Calculated properties

At the r²SCAN+rVV10 shifted to the HSE06 gap level, triclinic BaCu₂SnSeS₃ [P1, no. 1] shows a theoretical absorption onset relative to the band gap of 0.05 eV, a lowest photon energy with direct absorption coefficient α_dir ≥ 10 μm⁻¹ of 2.59 eV, an optical absorption coefficient for vertical transitions at a wavelength of 589 nm of 1.9 per μm and an ideal solar conversion efficiency of a 0.5 micron thick PV cell without phonon-assisted absorption of 21.6 %.
According to r²SCAN+U+rVV10, orthorhombic CaCoCl₄ [Cmcm, no. 63] has a volume of 25.8 Å³ per atom.